## Sc3InO6 in R3, temperature: 900, carriers: electrons, doping: 19
r2SCAN results
n-type power factor anisotropy at 900 K (AMSET, best-axis peak over worst-axis value at the same doping): 1.1
zT_max (n-type, 900 K, assumed κ_lat): 0.22
electron deformation potential: 4.2 eV
high-frequency dielectric constant used as input to AMSET: 4.4
DC dielectric constant specified in the AMSET settings: 17.0
effective energy of the polar optical phonons: 82 meV